Computed values

## NiAgS$_{2}$ (space group R$\bar{3}$m, No. 166)
r²SCAN results
EFG V$_{zz}$ (S): 0.80 ×10²¹ V/m²
S quadrupolar asymmetry parameter η$_{Q}$: 0.00
S quadrupolar coupling constant C$_{Q}$ (absolute value): 1.34 MHz
highest zero-field quadrupole resonance frequency of the S nuclei: 0.668 MHz

## MoWSe$_{4}$ (space group P$\bar{3}$m1, No. 164)
r²SCAN+rVV10 results
EFG V$_{zz}$ (W): -17.5 ×10²¹ V/m²
W quadrupolar asymmetry parameter η$_{Q}$: 0.00
EFG V$_{zz}$ (Mo): -7.11 ×10²¹ V/m²
Mo quadrupolar asymmetry parameter η$_{Q}$: 0.00
Mo quadrupolar coupling constant C$_{Q}$ (absolute value): 3.78 MHz
highest zero-field quadrupole resonance frequency of the Mo nuclei: 1.13 MHz